DFT results

| Compound | Space group | Case | Method | Remark | Result |
|---|---|---|---|---|---|
| Ti3AgN | P63/mmc | - | PET-OMat-S (machine-learned potential) | - | compression modulus 134 GPa |
| magnesium metaphosphate (MgP2O6) | P-31m | - | r2SCAN+D3(BJ)-ATM | - | static dielectric constant ε_0 9 |
| K2NaH2F | Cm | - | r2SCAN+D3(BJ) | - | direction-averaged optical dielectric constant 2.423; long-wavelength refractive index n_∞ averaged over polarisation directions 1.557 |
| Pt4Ag6LiAu | I4/mmm | - | r2SCAN meta-GGA | - | compression modulus 138 GPa |
| La3ZnIn2 | P4/mmm | - | GGA-PBEsol | - | compression modulus 52 GPa |
| WNbAl10 | P312 | - | SG4 | - | computed band gap E_g 0.0 eV |
| BaSnSb2O8 | P-3m1 | - | r2SCAN+D3(BJ)-ATM | doubtful | hole eff. mass (directional harmonic avg.) 2.115 m₀ |
| yttrium indium oxide (YInO3) | Pnma | +0.8% biaxial strain in the (010) plane | HSE06 hybrid DFT | - | computed direct band gap 4.235 eV |
| ScIn2N3 | P-3m1 | -0.5% biaxial strain in the (0001) plane | SOGGA | - | average volume per atom 12 Å3/atom |
| Sc2RuCo | P4/mmm | - | GGA-PBEsol | - | direction-averaged ρλ 10.99 10⁻¹⁶ Ω m²; ρ_0λ within the basal plane 11.20 10⁻¹⁶ Ω m²; ρ_0λ along c 10.58 10⁻¹⁶ Ω m²; ν_VRH 0.302; v_L (polycrystal) 5.810 km s⁻¹; transverse elastic wave velocity in the polycrystal 3.097 km s⁻¹ |
| Al3AsSb2 | P3m1 | at 0.5 GPa | HSE06 hybrid DFT | - | computed direct band gap 1.131 eV |
| YScAu2Ge2 | P3m1 | +0.8% biaxial strain in the (0001) plane | GGA-PBEsol | - | average volume per atom 19 Å3/atom |
| Ti2Pt2S3Se5 | Pm | +0.75% uniaxial strain along [001] | rVV10 | - | density of states within about 0.4 eV of the Fermi energy 0.306 states/eV per atom; strain energy 0.089 meV atom⁻¹; tension-positive uniaxial stress 0.214 GPa |
| Mn2N | Pnnm | - | PET-OMat-S (machine-learned potential) | without LO-TO splitting | highest phonon wavenumber at q = 0 (without LO–TO splitting) 524 cm-1 |
| Li3TaS4 | P-43m | - | GGA-PBEsol | - | lowest Γ-point phonon frequency excluding acoustic modes (imaginary reported as negative) 86.96 cm-1; direction-averaged optical dielectric constant 3.051; lattice thermal conductivity (κ_xx + κ_yy + κ_zz)/3 at room temperature 2.065 W/m·K; average lattice thermal conductivity of the isotopically pure crystal at room temperature 2.065 W/m·K; long-wavelength refractive index n_∞ averaged over polarisation directions 1.747; n_e − n_o 0.000 |
| Sr2AuAs | R3m | - | vdW-DF3-opt1 | - | lowest Γ-point phonon frequency excluding acoustic modes (imaginary reported as negative) 58.16 cm-1 |
| Ba4Bi2O | I4mm | - | GGA-PBEsol | - | average volume per atom 36 Å3/atom |
| Ni2PtPd | P4/mmm | - | r2SCAN+rVV10 | doubtful: it includes the strain energy of another functional's geometry | E_form -0.1 eV atom⁻¹ |
| InB3N2Sb2 | P-4m2 | - | PET-MAD-S 1.6 (machine-learned potential) | without LO-TO splitting | highest phonon wavenumber at q = 0 (without LO–TO splitting) 710 cm-1 |
| In2Al4N3Sb3 | P3m1 | - | GGA-PBEsol | - | compression modulus 69 GPa |
| Ti5Cu3 | P4/mmm | - | GGA-PBEsol | - | compression modulus 137 GPa |
| BaFeSO6 | P312 | - | GGA-PBEsol | - | Voigt–Reuss–Hill shear modulus 55.15 GPa; Hill Young's modulus E_H 144.2 GPa; elastic stiffness coefficient c11 256.0 GPa; elastic stiffness coefficient c12 109.2 GPa; elastic stiffness coefficient c13 62.37 GPa; elastic stiffness coefficient c33 176.6 GPa |
| ordered CaS0.25Se0.75 | Pmmm | - | HSE06 hybrid DFT | - | computed direct band gap 3.050 eV |
| Al4GeHfO10 | Amm2 | at 10 GPa | PET-MAD-S 1.6 (machine-learned potential) | - | lowest Γ-point phonon frequency excluding acoustic modes (imaginary reported as negative) 126.6 cm-1 |